Computed values

When a freestanding (100)-oriented tetragonal ZrO₂ (P42/nmc) thin film with a thickness of 8 cation layers (orientation given for a 3.6 × 3.6 × 5.2 Å bulk cell, 2×1 slab cell, adsorbate-free) is calculated with r2SCAN+rVV10 (remark: not checked against measurements; it may have no barrier to the lower form; only metastable), the mean bond length of O bound to 1 cation (at the face with the higher vacuum level) is 1.75 Å, the mean Bader charge of O bound to 1 cation (at the face with the higher vacuum level) is -1.05 e, the mean bond length of O bound to 2 cations (at the face with the higher vacuum level) is 2.07 Å, the mean Bader charge of O bound to 2 cations (at the face with the higher vacuum level) is -1.31 e, the mean bond length of O bound to 3 cations (at the face with the higher vacuum level) is 2.12 Å and the mean Bader charge of O bound to 3 cations (at the face with the higher vacuum level) is -1.31 e.
When the reaction O-H* + Fe(iPr-amd)2 → O-Fe(iPr-amd)* + HiPr-amd (first ligand exchange; iPr-amd = N,N'-diisopropylacetamidinato) on hydroxylated α-Al₂O₃(0001) surface (15.3 bridging OH nm⁻²) (1.37 nm² supercell) is calculated with HSE06-D3(BJ)//r2SCAN+rVV10 (remark: r2SCAN+rVV10 missed its lab check on barriers), the overall barrier (largest rise from any state to a later one, desorption included) is 0.97 eV.
When gaseous IrCl(CO)3 (name: tricarbonylchloroiridium) is calculated with G0W0@ωB97X-D3(BJ)//ωB97X-D3(BJ) (remark: not checked against measurements), the binding energy of occupied level 1 (counted from the highest, with levels of like energy grouped) is 9.1 eV, the binding energy of occupied level 2 (counted from the highest, with levels of like energy grouped) is 9.4 eV, the binding energy of occupied level 3 (counted from the highest, with levels of like energy grouped) is 10.0 eV, the binding energy of occupied level 4 (counted from the highest, with levels of like energy grouped) is 10.4 eV, the binding energy of occupied level 5 (counted from the highest, with levels of like energy grouped) is 11.5 eV and the binding energy of occupied level 6 (counted from the highest, with levels of like energy grouped) is 12.0 eV.
When a defect pair of a Si monovacancy and F at the O position in zircon-type ZrSiO₄ (charge 0, spin 1/2, about Cs symmetry, nucleus: Si with 4 O at 1.62 to 1.64 Å, 3.38 Å from the atom with the most spin) is calculated with DD-PBE0 on HSE06 geometries, the net spin on the atom (in its Voronoi cell) is 0.000 electrons.
We ran PBEsol on HSE06 geometries on a defect pair of Li in an interstitial position and N at the O position in monoclinic HfO₂ (charge -1, spin 1/2, on the O site with 4 Hf at a mean 2.20 Å, about C1 symmetry, nucleus: Li with 3 O at 1.81 to 2.03 Å, 1 N at 2.04 Å and 6 Hf at 2.51 to 2.81 Å, part of the defect, 2.8 Å from the atom with the most spin) (remark: this charge is never the stable one) and found that its isotropic ⁷Li hyperfine coupling a is 34.6 MHz, its axial ⁷Li hyperfine coupling b (A∥ = a + 2b) is 2.78 MHz, its quadrupole coupling eQVzz/h of ⁷Li is -0.11 MHz and its net spin on the atom (in its Voronoi cell) is 0.132 electrons.
When an O atom (bonded to 3 Ga; to 2 Ga without the defect; 3.98 Å from the defect) at an O vacancy holding two H (charge +2; as one H on metal and a hydroxyl; the missing O was bonded to 1 In and 2 Ga; nearest metals Ga at 1.8 Å, Ga at 1.9 Å, In at 2.5 Å, Ga at 3.2 Å and Ga at 3.6 Å) in In-Ga-O in the amorphous phase (In:Ga at. ratio 1:5) is calculated with HSE06 on r2SCAN geometries (remark: such values missed their lab check; a learned potential made the glass), the quadrupole coupling C_Q of ¹⁷O is 5.85 MHz.
We ran r2SCAN with a full core hole on an O atom (neighbours In at 2.01 Å (which has 6 O), In at 2.05 Å (6 O), In at 2.11 Å (6 O)) in glassy In₂O₃ (quenched sample no. 7, free of defects, convolved with a 1 eV broadening function, energies calibrated on the observed peak of ZnO) (remark: such values missed their lab check; a learned potential made the glass) and found that its onset of the O K-edge absorption (where the cross-section reaches 0.25 Mb) is 531.40 eV, its centroid of the O K-edge absorption (over 528 to 548 eV) is 538.37 eV, its peak energy of the O K-edge absorption (1st of 4 peaks) is 533.8 eV, its peak energy of the O K-edge absorption (2nd of 4 peaks) is 536.6 eV, its peak energy of the O K-edge absorption (3rd of 4 peaks) is 539.5 eV and its peak energy of the O K-edge absorption (4th of 4 peaks) is 542.6 eV.
When an O atom (bonded to 1 In and 3 Zn; 2.92 Å from the defect) at interstitial H (charge +1; as a hydroxyl; nearest metals Zn at 2.3 Å, Zn at 2.4 Å, Zn at 2.5 Å, In at 2.6 Å and Zn at 2.7 Å) in In-Zn-O in the amorphous phase (In:Zn at. ratio 1:2) is calculated with r2SCAN (remark: such values missed their lab check; a learned potential made the glass; includes a lasting rearrangement of the glass), the quadrupole coupling C_Q of ¹⁷O is 2.85 MHz and the field-gradient asymmetry η is 0.51.
When a defect pair of F in an interstitial position and Al at the Si position in low quartz (SiO₂) (energetically preferred configuration in each charge state) is calculated with r2SCAN (remark: the supercell may bias an open shell's anisotropy; not checked against measurements), the slope of the formation energy with tensile biaxial strain in the (001) plane (charge -1, Fermi level at the valence band top) is -152 meV/%, the slope of the formation energy with tensile strain under uniaxial stress along [100] (charge -1, Fermi level at the valence band top, minimum over orientations) is -81 meV/% and the slope of the formation energy with tensile strain under uniaxial stress along [100] (charge -1, Fermi level at the valence band top, maximum over orientations) is -45 meV/%.
When Ru at a substitutional site in diamond (C) (charge +1, spin 1/2, about D2d symmetry, nucleus: C with 4 C at 1.51 to 1.56 Å, 2.58 Å from the atom with the most spin, mean of 8 alike) is calculated with HSE06, the isotropic ¹³C hyperfine coupling a is 7.01 MHz, the axial ¹³C hyperfine coupling b (A∥ = a + 2b) is 1.47 MHz, the net spin on the atom (in its Voronoi cell) is 0.006 electrons, the net s spin on the atom (in its PAW sphere) is 0.001 electrons and the net p spin on the atom (in its PAW sphere) is 0.004 electrons.
We ran r2SCAN on HSE06 geometries on Sr on Ga's site in β-Ga2O3 (C2/m) (charge +2, spin 3/2, on the Ga site with 6 O at a mean 2.00 Å, about Cs symmetry, nucleus: O with 2 Ga at 1.88 to 2.04 Å and 1 Sr at 2.39 Å, with the most spin, mean of 2 alike) (remark: a lower, rearranged state exists; a state with opposed spins is lower; the ground state is unsure) and found that its quadrupole coupling eQVzz/h of ¹⁷O is -7.93 MHz and its net spin on the atom (in its Voronoi cell) is 0.538 electrons.
We ran PBEsol on HSE06 geometries on Ir at the Al position in wurtzite AlN (charge 0, spin 1, about C3v symmetry, nucleus: N with 3 Al at 1.90 Å and 1 Ir at 2.06 Å, 2.06 Å from the atom with the most spin) and found that its isotropic ¹⁴N hyperfine coupling a is -0.42 MHz, its axial ¹⁴N hyperfine coupling b (A∥ = a + 2b) is -0.61 MHz, its quadrupole coupling eQVzz/h of ¹⁴N is 3.12 MHz and its net spin on the atom (in its Voronoi cell) is 0.045 electrons.
We ran r2SCAN on r2SCAN+rVV10 geometries on an O atom (bonded to 3 Ir of the surface) of the adsorbed product of the step OMe* → O* + CH3* (earlier: OMe is adsorbed alone) on Ir(111) (clean surface) (adsorbed at a surface density of 0.98 × 10¹⁴ per cm²) (remark: the product may have lower forms) and found that its Bader charge of O (ground state) is -0.78 e, its Bader charge of O (with the core hole, counting its charge) is -0.62 e and its adsorbate's gain of Bader electrons with the core hole (which overstates the charge transfer) is 0.86.
We ran r2SCAN on an O atom (neighbours Ga at 1.84 Å (which has 4 O), Zn at 1.98 Å (4 O), Zn at 2.06 Å (4 O), Zn at 2.09 Å (4 O); 3.83 Å from the defect) at interstitial H (charge -1; as H on metal; nearest metals Zn at 1.6 Å, Zn at 1.7 Å, Ga at 3.3 Å, Zn at 3.4 Å and Zn at 3.5 Å) in Ga-Zn-O in the amorphous phase (Ga:Zn at. ratio 1:5) (remark: not checked against measurements; a learned potential made the glass; usually not the lowest form at this charge; includes a lasting rearrangement of the glass; without the cell's charged background, about 0.2 eV higher per unit of positive charge; with the core hole its sign may differ) and found that its initial-state O 1s binding-energy shift (relative to its element's mean in the defect-free film) is 0.32 eV and its initial-state O 1s binding-energy shift (relative to the same atom without the defect) is 0.85 eV.
When non-polar orthorhombic (Pbcn) Hf0.5Zr0.5O2 with Se on 6.25% of the anion sites (zero external stress, random alloy modelled by one Hf₁₆Zr₁₆O₆₀Se₄ SQS) is calculated with r2SCAN+rVV10, the mean Bader charge of Hf is 2.69 e, the mean Bader charge of Zr is 2.65 e, the mean Bader charge of O is -1.35 e and the mean Bader charge of Se is -1.07 e.
When H interstitial migration in bixbyite Sc₂O₃ (path: the lowest for long-range travel, charge -1) is calculated with PBEsol (remark: a rival form or path lies close; not checked against measurements), the migration volume (positive if pressure raises the barrier) is 1.4 Å³, the slope of the migration barrier with tensile biaxial strain in the (001) plane (minimum over orientations) is -44 meV/%, the slope of the migration barrier with tensile biaxial strain in the (001) plane (maximum over orientations) is 28 meV/%, the slope of the migration barrier with tensile strain under uniaxial stress along [110] (minimum over orientations) is -58 meV/% and the slope of the migration barrier with tensile strain under uniaxial stress along [110] (maximum over orientations) is 36 meV/%.
When nitrogen-doped Hf₀.₅Zr₀.₅O₂, monoclinic P21/c polymorph, 3.12% anion-site substitution, 1.56% of O sites vacant as compensation (-2% biaxial strain relative to the polar phase's (001) plane, lowest-energy orientation for this phase, one Hf₁₆Zr₁₆O₆₁N₂ SQS cell) is calculated with HSE06 on r2SCAN+rVV10 geometries (remark: not checked against measurements), the calculated band gap (counting any defect levels) is 4.90 eV.
We ran HSE06 on an O vacancy near the interface of orthorhombic Hf₀.₅Zr₀.₅O₂(100) on amorphous Al₂O₃ (5.1 Å into the amorphous Al2O3 from interface 2, at a site bonded to 3 Al, Fermi level at the VBM of orthorhombic Hf0.5Zr0.5O2, against O2 molecules) (remark: one site in one model; not checked against measurements) and found that its formation energy (charge +1) is 3.24 eV and its formation energy (charge 0) is 6.43 eV.
When Sc at the Pb position in rhombohedral lead zirconium titanium oxide Pb₂ZrTiO₆ (R3m) (site 3a, first coordination shell 9 × O, average site–O distance 2.77 Å) is calculated with DD-RSH-CAM (remark: this charge state isn't settled), the distance from the Sc atom to its nearest neighbour, O (charge +1) is 2.00 Å, the displacement of the Sc atom from the lattice site (charge +1) is 0.88 Å, the distance from the Sc atom to its nearest neighbour, O (charge 0) is 1.99 Å and the displacement of the Sc atom from the lattice site (charge 0) is 0.91 Å.
When hafnium replacing niobium at the pure edge (1/2)⟨111⟩ dislocation in cubic Nb (Im3̄m) (b = 1/2⟨111⟩, line direction ⟨112⟩, slip plane (110), defect spacing of 8.0 Å along the line) is calculated with RPBE on PBEsol geometries (remark: the same calculation in r2SCAN missed its lab check in other metals), the binding energy to the dislocation (positive if they attract) is 0.46 eV.
When a regular Ge-Ge bond site near the interface in model 2 of the GeO₂/Ge(001) stack (depth in Ge = 0.0 Å, relative to interface 1) is calculated with HISS (remark: one site in one model; shallow levels aren't counted), the stable charge across the gap of Ge is 0.00 e.
When the band of the Si-H stretch of SiH bonded to two Si and Sn (one mode per cell) at the reacting site before the step H* + H* → H2(g) (at the two atoms of one dimer (Si-H and Sn-H)) on (2×1)-reconstructed Si(001) with all other surface sites left bare (2.4 nm² surface cell) is calculated with PBEsol (remark: not checked against measurements; rough, from few k-points), the infrared intensity (per cell, summed over both in-plane directions) is 22 km/mol.
We ran PBEsol on rescaled r2SCAN geometries on an excess oxygen atom in a-Ti₆₀Ni₄₀ (mean of the supercells, without zero-point correction) (remark: not checked against measurements; a learned potential made the glass) and found that its solution energy at the most stable site (per atom, from triplet O2 gas) is -5.74 eV.
When Mg on Hf's site next to Ta on Hf's site in HfZrO4 (Pc) (polar orthorhombic phase, Hf and Zr in alternate (001) planes, charge -2, spin 1/2, about C1 symmetry, nucleus: Ta with 7 O at 2.01 to 2.31 Å, part of the defect and with the most spin) is calculated with HSE06 (remark: transition-metal guests' couplings missed their lab check; much of the isotropic part may be the PAW potential's error; the PAW potential made test molecules' isotropic parts too large; the orbital term is left out, and may be large; the isotropic part lacks core polarization; in a test radical the isotropic part was over 25% off the all-electron value), the isotropic ¹⁸¹Ta hyperfine coupling a is -463 MHz.